Within PBE+D3(BJ), bromine replacing sulfur (Br_S) (next to 3 Sn) in S2 Se2 Sn1 Zr1 (P3m1) (1-in-8 replacement) is found to have a cell length a of 3.745 angstrom, a cell length c of 12.00 angstrom, a ⟨d_NN⟩ (dopant site, 3-fold coordination) of 2.879 angstrom and a ΔV/V (per-atom volumes) of 2.178 %.